Simulation summary

When an In atom (bonded to 5 O; to 6 O without the defect; 2.43 Å from the defect) at an O vacancy (charge +2; the missing O was bonded to 2 In, 1 Ga and 1 Zn; nearest metals Zn at 2.2 Å, Ga at 2.4 Å, In at 2.4 Å, In at 2.6 Å and Zn at 3.5 Å) in amorphous InGaZnO_x (In/Ga/Zn molar ratio 2/1/1) is calculated with r2SCAN (remark: such values missed their lab check, which had only other elements; a learned potential made the glass), the ¹¹⁵In quadrupolar coupling constant C_Q is 156 MHz and the η_Q is 0.71. When an In atom (bonded to 6 O; 3.09 Å from the defect) at interstitial H (charge +1; as a hydroxyl; nearest metals Ga at 2.5 Å, Zn at 2.5 Å, Zn at 2.9 Å, In at 3.1 Å and In at 3.4 Å) in amorphous InGaZnO4 of low density (5.24 g/cm³) is calculated with LAK on r2SCAN geometries (remark: such values missed their lab check, which had only other elements; a learned potential made the glass; the sign means little, as η is near 1), the ¹¹⁵In quadrupolar coupling constant C_Q is -171 MHz. We ran HSE06 on r2SCAN geometries on an In atom (bonded to 6 O at 2.09 to 2.27 Å) in In₂O₃ with an amorphous structure (quenched structure 4, no defects) (remark: such values missed their lab check, which had only other elements; a learned potential made the glass) and found that its ¹¹⁵In quadrupolar coupling constant C_Q is 186 MHz. We ran HSE06 on r2SCAN geometries on an In atom (bonded to 6 O at 2.07 to 2.35 Å) in non-crystalline In-Ga oxide of metal composition In:Ga = 3:1 (quenched structure 4, no defects) (remark: such values missed their lab check, which had only other elements; a learned potential made the glass) and found that its ¹¹⁵In quadrupolar coupling constant C_Q is 74 MHz. We ran LAK on r2SCAN geometries on an In atom (bonded to 6 O; 2.53 Å from the defect) at interstitial H (charge -1; as a hydroxyl; nearest metals Ga at 2.3 Å, In at 2.5 Å, In at 2.7 Å, In at 2.9 Å and Zn at 3.2 Å) in amorphous InGaZnO_x (In/Ga/Zn molar ratio 2/2/1) (remark: such values missed their lab check, which had only other elements; a learned potential made the glass; metals trap two of the electrons, and in HSE06 such forms are almost never as stable as charge +1) and found that its ¹¹⁵In quadrupolar coupling constant C_Q is -255 MHz. We ran r2SCAN on an In atom (bonded to 5 O; 3.26 Å from the defect) at interstitial H (charge -1; as a hydroxyl; nearest metals Zn at 2.5 Å, In at 2.6 Å, In at 2.7 Å, Zn at 2.8 Å and In at 2.8 Å) in amorphous In-Zn oxide (In:Zn = 1:1) (remark: such values missed their lab check, which had only other elements; a learned potential made the glass; it may ionize in a larger cell; metals trap two of the electrons, and in HSE06 such forms are almost never as stable as charge +1; includes a lasting rearrangement of the glass) and found that its ¹¹⁵In quadrupolar coupling constant C_Q is 178 MHz and its η_Q is 0.62. When an In atom (neighbours O at 2.11, 2.17, 2.25, 2.25 and 2.38 Å; H at 1.87 Å; nearest metal In at 3.23 Å; 1.8 Å from the defect) at an O vacancy holding one H (charge -1; as H on metal; the missing O was bonded to 4 In; nearest metals In at 1.8 Å, In at 2.0 Å, In at 2.6 Å, In at 2.8 Å and In at 3.4 Å) in amorphous In-Ga-Zn oxide (In:Ga:Zn = 4:1:1) is calculated with LAK on r2SCAN geometries (remark: such values missed their lab check, which had only other elements; a learned potential made the glass; it may ionize in a larger cell; metals trap two of the electrons, and in HSE06 such forms are almost never as stable as charge +1), the ¹¹⁵In quadrupolar coupling constant C_Q is -249 MHz and the η_Q is 0.11. We ran HSE06 on r2SCAN geometries on an In atom (bonded to 6 O; 3.68 Å from the defect) at interstitial H (charge -1; as a hydroxyl; nearest metals Ga at 2.4 Å, Ga at 2.4 Å, Ga at 2.5 Å, In at 2.7 Å and In at 2.9 Å) in amorphous InGaZnO_x (In/Ga/Zn molar ratio 1/4/1) (remark: such values missed their lab check, which had only other elements; a learned potential made the glass; metals trap two of the electrons, and in HSE06 such forms are almost never as stable as charge +1; includes a lasting rearrangement of the glass) and found that its ¹¹⁵In quadrupolar coupling constant C_Q is -87 MHz. We ran HSE06 on r2SCAN geometries on an In atom (bonded to 5 O; 3.37 Å from the defect) at interstitial H (charge +1; as a hydroxyl; nearest metals Zn at 2.4 Å, In at 2.5 Å, In at 2.8 Å, In at 3.0 Å and In at 3.1 Å) in amorphous InGaZnO_x (In/Ga/Zn molar ratio 5/1/3) (remark: such values missed their lab check, which had only other elements; a learned potential made the glass) and found that its ¹¹⁵In quadrupolar coupling constant C_Q is 415 MHz. When an In atom (bonded to 5 O; to 6 O without the defect; 2.64 Å from the defect) at an O vacancy (charge +2; the missing O was bonded to 3 In; nearest metals In at 2.6 Å, In at 2.6 Å, In at 2.7 Å, In at 3.1 Å and In at 3.5 Å) in amorphous InGaZnO_x (In/Ga/Zn molar ratio 3/1/1) is calculated with r2SCAN (remark: such values missed their lab check, which had only other elements; a learned potential made the glass), the ¹¹⁵In quadrupolar coupling constant C_Q is -239 MHz and the η_Q is 0.86. When an In atom (bonded to 6 O; to 5 O without the defect; 3.45 Å from the defect) at interstitial H (charge -1; as a hydroxyl; nearest metals Zn at 2.3 Å, Zn at 2.4 Å, In at 2.7 Å, In at 2.7 Å and In at 3.1 Å) in amorphous In-Ga-Zn oxide (In:Ga:Zn = 5:1:6) is calculated with HSE06 on r2SCAN geometries (remark: such values missed their lab check, which had only other elements; a learned potential made the glass; metals trap two of the electrons, and in HSE06 such forms are almost never as stable as charge +1; includes a lasting rearrangement of the glass), the ¹¹⁵In quadrupolar coupling constant C_Q is -349 MHz. We ran HSE06 on r2SCAN geometries on an In atom (bonded to 5 O; 2.77 Å from the defect) at interstitial H (charge -1; as a hydroxyl; nearest metals Zn at 2.4 Å, In at 2.7 Å, Ga at 2.7 Å, Zn at 2.7 Å and In at 2.8 Å) in amorphous In-Ga-Zn oxide (In:Ga:Zn = 1:3:2) (remark: such values missed their lab check, which had only other elements; a learned potential made the glass; metals trap two of the electrons, and in HSE06 such forms are almost never as stable as charge +1; includes a lasting rearrangement of the glass) and found that its ¹¹⁵In quadrupolar coupling constant C_Q is 305 MHz. When an In atom (bonded to 5 O; to 6 O without the defect; 3.40 Å from the defect) at interstitial H (charge -1; as a hydroxyl; nearest metals In at 2.6 Å, In at 2.6 Å, In at 2.6 Å, In at 2.7 Å and In at 3.4 Å) in amorphous InGaZnO_x (In/Ga/Zn molar ratio 10/1/1) is calculated with LAK on r2SCAN geometries (remark: such values missed their lab check, which had only other elements; a learned potential made the glass; it may ionize in a larger cell; metals trap two of the electrons, and in HSE06 such forms are almost never as stable as charge +1), the ¹¹⁵In quadrupolar coupling constant C_Q is -140 MHz. When an In atom (bonded to 5 O; 3.74 Å from the defect) at an O vacancy holding two H (charge 0; as two H on metals; the missing O was bonded to 3 In; nearest metals In at 1.9 Å, In at 2.2 Å, In at 2.3 Å, Zn at 2.9 Å and Zn at 3.2 Å) in amorphous In-Ga-Zn oxide (In:Ga:Zn = 4:2:3) is calculated with HSE06 on r2SCAN geometries (remark: such values missed their lab check, which had only other elements; a learned potential made the glass), the ¹¹⁵In quadrupolar coupling constant C_Q is 346 MHz. We ran r2SCAN on an In atom (with a share of the trapped electrons; neighbours O at 2.10, 2.21, 2.22 and 2.64 Å; nearest metal Zn at 2.60 Å; 1.75 Å from the defect) at an O vacancy holding one H (charge -1; as H on metal; the missing O was bonded to 2 Ga and 1 Zn; nearest metals In at 1.8 Å, Zn at 2.1 Å, Ga at 2.7 Å, In at 3.0 Å and Ga at 3.1 Å) in amorphous InGaZnO_x (In/Ga/Zn molar ratio 1/1/2) (remark: such values missed their lab check, which had only other elements; a learned potential made the glass; it may ionize in a larger cell; metals trap two of the electrons, and in HSE06 such forms are almost never as stable as charge +1; the sign means little, as η is near 1) and found that its ¹¹⁵In quadrupolar coupling constant C_Q is -306 MHz and its η_Q is 0.96. When an In atom (bonded to 7 O; 3.79 Å from the defect) at an O vacancy holding two H (charge 0; as two H on metals; the missing O was bonded to 4 In; nearest metals In at 2.1 Å, In at 2.2 Å, In at 2.6 Å, In at 2.6 Å and In at 3.5 Å) in non-crystalline In-Ga oxide of metal composition In:Ga = 2:1 is calculated with HSE06 on r2SCAN geometries (remark: such values missed their lab check, which had only other elements; a learned potential made the glass), the ¹¹⁵In quadrupolar coupling constant C_Q is 246 MHz.